Simulation summary

[r2SCAN+rVV10] LaAlO3 (amorphous), reaction Al-O + H2O → Al-OH + H-O of one molecule with one Al-O bond, at one 1.76 Å bond picked for a low transition state and for a low product, with the attacked Al bonded to 4 O, and the leaving O to 2 Al and 1 La at angles of 95° and 121° to the bond, in the product (remark: a learned potential made the glass; other bonds change too; the attacked bond doesn't fully break): attacked-Al Bader charge = 2.50 e, net atomic charge of the leaving O from Bader analysis = -1.56 e, net atomic charge of the molecule's O from Bader analysis = -1.45 e, Bader charge q(H) of the transferred atom = 0.67 e
[r2SCAN+rVV10] AlN (amorphous), reaction Al-N + H2S → Al-SH + H-N of one molecule with one Al-N bond, at one 1.81 Å bond picked for a low transition state and for a low product, with the attacked Al bonded to 4 N, and the leaving N to 4 Al at angles of 86°, 109° and 126° to the bond, before the molecule comes (remark: a learned potential made the glass): attacked-Al Bader charge = 2.39 e, net atomic charge of the leaving N from Bader analysis = -2.38 e
[r2SCAN+rVV10] Al3O3N (amorphous), reaction Al-O + NH3 → Al-NH2 + H-O of one molecule with one Al-O bond, at one 1.78 Å bond picked for a low transition state and for a low product, with the attacked Al bonded to 4 O and 1 N, and the leaving O to 3 Al at angles of 131° and 134° to the bond, before the molecule comes (remark: a learned potential made the glass): attacked-Al Bader charge = 2.49 e, net atomic charge of the leaving O from Bader analysis = -1.66 e